Within the study of a defect (r2SCAN, against HSE06's band edges), interstitial Cd in PbS2 (space group I4/mcm) is found to have a mid-gap defect formation energy in the most favourable chemical-potential limit of 3.15 eV and an interstitial E_f at EF = Eg/2 (elemental chemical potential) of 1.53 eV. Interstitial H in Ca3Mg2Cu2P4 (space group P-3m1) was studied in the study of a defect (r2SCAN, against HSE06's band edges), where its mid-gap defect formation energy in the most favourable chemical-potential limit equals 1.04 eV. Interstitial Ni in Bi4GeSe7 (space group P-3m1) was studied in the study of a defect (r2SCAN+rVV10, against HSE06's band edges), where its mid-gap defect formation energy in the most favourable chemical-potential limit equals 0.94 eV and its interstitial E_f at EF = Eg/2 (elemental chemical potential) equals 0.38 eV. An antimony-for-titanium substitution in Sc₂Ti₂O₇ (space group C2/m) was studied in the study of a defect (r2SCAN, against HSE06's band edges), where its mid-gap defect formation energy in the most favourable chemical-potential limit equals 0.27 eV and its E_form (lowest-energy defect site, midgap EF, growth conditions favouring the defect) equals 0.27 eV.